First-principles data

| compound | symmetry | case | method | remark | ω_max(Γ) [cm-1] |
|---|---|---|---|---|---|
| Sc₄TiCd₅ | P4/mmm | - | DFT (PBEsol) | without LO-TO splitting | 197 |
| ThSi2-type uranium disilicide | - | - | r2SCAN meta-GGA | without LO-TO splitting | 501 |
| CoPt₂Ni₅ | I4/mmm | - | EAM (force field) | without LO-TO splitting | 295 |
| AgInSb | I4mm | - | DFT (PBEsol) | without LO-TO splitting | 106 |
| C₃H₂₀N₄O₁₀ | Fmm2 | under 1 GPa | r2SCAN+D3(BJ) | without LO-TO splitting | 3543 |
| UIr₃B₂ | P6/mmm | +1.5% uniaxial deformation along [0001], cell otherwise fixed | r2SCAN meta-GGA | doubtful; without LO-TO splitting | 596 |
| Ba4Sn2SO7 | C2/m | - | DFT (PBEsol) | without LO-TO splitting | 614 |
| Na₃Sr₃Sb₂Bi | P6̄2m | - | DFT (PBEsol) | without LO-TO splitting | 196 |
| AlB2-type vanadium diboride | - | - | DFT-LDA | without LO-TO splitting | 954 |
| Cr4NbGa3 | I4/mmm | - | PET-OMat-S (machine-learned potential) | without LO-TO splitting | 262 |
| PdAuAl₂ | P3̄m1 | - | DFT (PBEsol) | without LO-TO splitting | 257 |
| Cr₂Mn₃Al | P4/mmm | - | PET-OMat-S (machine-learned potential) | without LO-TO splitting | 372 |
| C8H4Cl2N2 | C2/c | at 2 GPa | rVV10 | without LO-TO splitting | 3125 |
| LiZr₄In | Cmmm | - | DFT (PBEsol) | without LO-TO splitting | 362 |
| NbB₃ | R3̄m | - | PET-OMat-S (machine-learned potential) | without LO-TO splitting | 864 |
| Ag₂AlTlS₄ | I4̄ | - | PET-OMat-S (machine-learned potential) | without LO-TO splitting | 401 |
| Co3Ni2Cu | C2/m | - | EAM (force field) | without LO-TO splitting | 314 |
| Pb₂MgSnTe₄ | R3m | - | PET-OMAD-S (machine-learned potential) | without LO-TO splitting | 202 |
| TlAsP₂Se₆ | P2₁ | - | MACE-MPA-0 (machine-learned potential) | without LO-TO splitting | 471 |
| SnAu2F8 | P-1 | - | SevenNet-l3i5+D3(BJ) (machine-learned potential) | without LO-TO splitting | 593 |
| Hf₆C | P3̄1m | - | HSE06 hybrid DFT | without LO-TO splitting | 565 |
| Ge₇C | Pmm2 | - | PET-OMat-S (machine-learned potential) | without LO-TO splitting | 568 |
| NaCaTlGe | F4̄3m | - | PET-OMat-S (machine-learned potential) | without LO-TO splitting | 166 |
| Fe₂Co₃PtNi₂ | Pmm2 | - | MACE-MPA-0 (machine-learned potential) | without LO-TO splitting | 243 |